Ni2TiIn [Fm-3m] was studied in PBE+D3, where its net magnetization equals 0.0 Bohr magnetons per atom.